Computed values

When C9H4FeN2O4 in P21/c, No. 14 is calculated with r2SCAN+rVV10, the compression modulus is 35 GPa.
We ran r2SCAN+U on CaCo12O19 in P63/mmc, No. 194 and found that its Bader partial charge averaged over Ca sites is 1.65 e, its Bader partial charge averaged over Co sites is 1.53 e and its Bader partial charge averaged over O sites is -1.05 e.
We ran DFT (r2SCAN) on Hf4ZrRh5 in P4/mmm and found that its wavelength of the dip in reflectivity is 480 nm and its reflectivity at the dip is 31 %.
We ran DFT (r2SCAN) on Sc4Ir2Si in R-3m, No. 166 and found that its optical reflectivity R at 450 nm is 39 %, its optical reflectivity R at 550 nm is 47 %, its optical reflectivity R at 633 nm is 46 % and its optical reflectivity R at 650 nm is 48 %.